Simulation summary

DFT-HSE06 gives MgAl₂Ti₃O₁₀ (magnesium aluminum titanium oxide) [Amm2] a V/N of 10.7 Å^3/atom. DFT-HSE06 gives ZnMgGe₂As₄ [P222₁] a calculated electronic band gap of 1.24 eV. DFT-r2SCAN gives Ca₅B₃O₉F [Cm] a net magnetization of 0.00 μB/atom. DFT-HSE06 predicts that Cs3WO3N [P212121] has a calculated electronic band gap of 4.34 eV. DFT-r2SCAN predicts that Be₂B₂O₅ [Cmc2₁] has a net magnetization of 0.00 μB/atom. r²SCAN+rVV10 predicts that Na₃PdH₅ (sodium palladium hydride) [P4/mbm] has a volumetric mass density of 2.79 g cm⁻³, a ΔE vs. competing phases of 15 meV atom⁻¹ and an E_coh of 2.46 eV/atom. HSEsol gives Ga4GeSe4 [Pa-3] a formation enthalpy of -0.57 eV/atom. DFT-r2SCAN predicts that an intermetallic Ca₃Pd(010) slab [Pnma] has a surface energy σ of 0.54 J/m2. Boltzmann equation in PET-MAD, on a structure that the potential relaxed and DFT didn't gives Ca4Al6O13 [I-43m] (temperature: 300) a relative weight of the Wigner coherence term in κ_lat at 300 K (BTE with an ML interatomic potential) of 10.52 %, a relative contribution of four-phonon processes to the scattering of heat-carrying modes at 300 K, from the Boltzmann transport equation with a machine-learned potential of 6.4 %, a MLIP-BTE mean free path Λ50 at 50% thermal conductivity accumulation at 300 K of 34.0 nm, a κ_lat (a axis, 300 K, MLIP-BTE) of 5.19 W/m·K, a MLIP-based phonon thermal conductivity in the b direction at 300 K from Boltzmann transport theory of 5.19 W/m·K and a lattice thermal conductivity along the c axis at 300 K (BTE, MLIP) of 5.19 W/m·K. r²SCAN, quasi-harmonic to first order gives triclinic Mg₂B₂O₅ a thermal expansion coefficient along the c axis at 300 K calculated with r2SCAN of 8.6 ppm/K. DFT-r2SCAN predicts that CaNd₃Te₄ (calcium neodymium telluride) [Cmmm] has a reflectance difference between polarizations at 555 nm of 3 points. r²SCAN+rVV10 predicts that Bi2SbTe4 [R-3m] has a V/N of 33.7 Å^3/atom. DFT-HSE06 predicts that CdMn5Al4As4Se6 [Pm] has a calculated direct gap Eg^dir of 2.44 eV. r²SCAN+rVV10 gives ScBa₃SbTeS₃ [P3̄] a volumetric mass density of 4.86 g cm⁻³, a ΔE vs. competing phases of 77 meV atom⁻¹ and an E_coh of 4.84 eV/atom. DFT-r2SCAN predicts that intermetallic Li₂InAl [F4̄3m] has a volumetric mass density of 3.65 g cm⁻³, a ΔE vs. competing phases of 12 meV atom⁻¹, an E_coh of 2.56 eV/atom and a density of states at the Fermi level of 0.13 per eV per atom. DFT-r2SCAN predicts that Sr₃La₂O₅ (strontium lanthanum oxide) [I4/mmm] has a calculated electronic band gap of 0.00 eV. DFT-PBEsol predicts that a (041) slab of TaW₂B (tantalum tungsten boride) [Cmcm] has a surface energy σ of 4.03 J/m2. optB86b-vdW gives intermetallic Tl₂In [Immm] a formation enthalpy of 0.02 eV/atom. r²SCANh predicts that Re3CoOs [P21/m] (remark: the magnetic order is undecided) has a net magnetization of 0.24 μB/atom. r²SCAN+rVV10 predicts that a (110) slab of YWB₄ (yttrium tungsten boride) [Cmmm] has a surface energy σ of 2.98 J/m2. DFT-r2SCAN predicts that CaCu₂O₄ (calcium copper oxide) [I4₁/a] has a volumetric mass density of 5.02 g cm⁻³, a ΔE vs. competing phases of -76 meV atom⁻¹ and an E_coh of 4.54 eV/atom. DFT-r2SCAN gives LiTl₂FeF₆ (lithium thallium iron fluoride) [Fm3̄m] (remark: the magnetic order is undecided) a largest atomic magnetic moment of 4.03 μ_B, a magnetization of 0.42 T and an energy of the lowest non-ferromagnetic order relative to the ferromagnetic state of -2 meV per magnetic atom. DFT-r2SCAN gives intermetallic Pd₃Zn₄ [I4/mmm] a volumetric mass density of 9.90 g cm⁻³, an E_coh of 3.11 eV/atom and a density of states at the Fermi level of 0.284 per eV per atom. r²SCAN+rVV10 gives Ag₇TlSe (silver thallium selenide) [P4/nmm] a shear modulus of 15 GPa and a Young modulus of 42 GPa.